Computed values

| formula | space group | case | method | remark | result |
|---|---|---|---|---|---|
| monoclinic Hf$_{0.25}$Zr$_{0.75}$O$_{2}$, space group P21/c, doped with gadolinium (12.5% of cation sites) and containing 3.12% compensating oxygen vacancies | - | fully relaxed Zr$_{21}$Hf$_{7}$Gd$_{4}$O$_{62}$ supercell, one special quasi-random structure | r2SCAN+rVV10 | - | mean static relative permittivity at constant strain 19.0; minimum principal value of the static relative permittivity tensor at fixed strain 16.2; intermediate principal static dielectric constant (strain-clamped) 19.6; largest principal static relative permittivity ε^S 21.1 |
| cubic tantalum metal | Im$\bar{3}$m | Cu on Ta's site at the 1/2⟨111⟩ edge dislocation, Burgers vector b = 1/2⟨111⟩, ξ = ⟨112⟩, glide on (110), linear defect density of 1 per 8.0 Å | PBEsol | - | Cu nearest-neighbour distance in bulk 2.82 Å; q_Löwdin(Cu), bulk 0.68 e |
| CHF$_{3}$ adsorbed on non-crystalline SiO$_{2}$ after drying, with strained, exposed Si atoms and 1.4 free OH per square nanometre | - | molecular adsorption, coverage 0.69 nm⁻² | RPBE-D3//r2SCAN+rVV10 | the same calculation in r2SCAN+rVV10 missed its lab check; one small patch, and a learned potential made the glass; the surface is metastable, as it has a lower form | E$_{ads}$ (negative for stable adsorption) -0.33 eV |
| a-In-Zn-O (cation ratio In:Zn = 1:1) | - | O atom (neighbours Zn at 1.95 Å (which has 4 O), Zn at 1.96 Å (5 O), In at 2.14 Å (4 O), In at 2.62 Å (6 O); 2.73 Å from the defect) at interstitial H (charge -1; as H on metal; nearest metals In at 1.8 Å, Zn at 2.3 Å, Zn at 2.6 Å, Zn at 2.7 Å and In at 3.2 Å) | r2SCAN | such values missed their lab check; a learned potential made the glass; usually not the lowest form at this charge | ¹⁷O quadrupole coupling constant (C_Q) -1.40 MHz; EFG asymmetry parameter η 0.49 |
| initially bare Al(111), after adsorbing 4.8 F per nm² | - | 0.83 nm² cell | r2SCAN+rVV10 | a rebuilt layer, which a real surface needn't reach | N$_{broken}$ (back bonds, per cell) 9 |
| amorphous In-Ga-Zn-O (In:Ga:Zn = 1:4:1) | - | Ga atom (bonded to 4 O; 3.33 Å from the defect) at an O vacancy holding two H (charge +2; as one H on metal and a hydroxyl; the missing O was bonded to 1 In and 2 Ga; nearest metals Ga at 1.6 Å, Ga at 2.0 Å, In at 2.6 Å, Ga at 3.2 Å and Ga at 3.3 Å) | r2SCAN | such values missed their lab check; a learned potential made the glass | quadrupole interaction constant C_Q of the ⁷¹Ga nucleus 16.4 MHz; EFG asymmetry parameter η 0.52 |
| 5-layer stack of BN in Ab Bc Cb Ac Cb stacking | - | stacking notation starts at the bottom, capitals mark anions | LDA | not checked against measurements; the LDA lacks long-range dispersion | interlayer E$_{bind}$ (per interface) 10.21 meV/Å^2 |
| gaseous HfCl2(OMe)⁻ | - | anion of: dichloro(methoxo)hafnium | ωB97M-V//ωB97X-D3(BJ) | - | 2S+1 (ground state) 1 |
| fluorite calcium difluoride | - | interstitial oxygen | r2SCAN with HSE06 band edges | a lower state may be missing; the guest may have taken a host atom's site | q$_{min}$ (lowest stable charge state) -2 e |
| dissociation of adsorbed AlCl$_{2}$ into AlCl* and Cl* on Al-terminated RuAl(100) | - | - | rev-vdW-DF2 | this method puts whole depositions too far uphill | Δ$_{r}$E for separately adsorbed species 0.10 eV |
| the reaction Ta(CH3O)(NH3)* → Ta(CH3O)* + NH3* on N-terminated ε-TaN(10-11) | - | - | rev-vdW-DF2 | this method puts whole depositions too far uphill | Δ$_{r}$E for separately adsorbed species -0.45 eV |
| single molybdenum adatom on a bare TiN(100) surface | - | adsorbed without reacting with the surface | PBEsol | the same calculation in r2SCAN+rVV10 missed its lab check | adatom binding energy E$_{b}$, free-atom reference (positive = bound) 2.89 eV |
| Ge(111):Cl (1 Cl per top Ge) | - | etch step (*Ge)3GeCl + H2O(g) + H2O(g) → (*Ge)3Ge(OH) + HCl(g) + H2O(g) (H2O replacing Cl, with a second H2O as the proton's relay), 1.25 nm² supercell | r2SCAN+rVV10 | its k-points omit Γ, so the gap may be too wide | lowest unoccupied energy level of the slab relative to vacuum after the reaction step and removal of any gaseous product -4.84 eV |
| gas-phase reaction Ir(MeCp)(cod) → IrH(cod) + cyclo[C(CH2)CHCHCHCH] | - | cod: 1,5-cyclooctadiene | rev-vdW-DF2//PBE0-D3(BJ) | the same calculation in ωB97M-V missed its lab check on main-group barriers; the saddle lies below the separated products | enthalpy of activation at 298 K for a single step 281.9 kJ/mol |
| GeH$_{3}$-SiH$_{3}$ + CH3C(O)OOH reaction in water (Ge-Si bond oxidation, cluster model of SiGe) | - | with 3 more explicit water molecules and 1 mol dm⁻³ etchant, oxidation in more than one step, not the most favourable route found | ωB97M-V/C-PCM//B3LYP-D4 | this method missed its lab check; ωB97M-V's barriers for Ge and SiGe are far above those from measured etch rates | activation free energy at 25 °C (largest rise from the reactants or any earlier minimum) 129.0 kJ/mol |
| adsorbate-free Si(001)-(2×1) | - | reaction GeH4(g) → GeH3* + H* (dissociative adsorption) at neighbouring atoms of two dimers in one row (bare Ge and bare Ge), surface cell area 2.36 nm² | RPBE//r2SCAN+rVV10 | r2SCAN+rVV10 missed its lab check on barriers; a state with two lone dangling bonds may have a lower, spin-polarized form | activation energy from the adsorbed state 0.56 eV; ΔE‡ measured from the infinitely separated reactants 0.64 eV; reverse activation barrier E$_{a}$(rev) 1.42 eV; overall barrier height, largest energy difference between any state and a later, higher one 0.64 eV |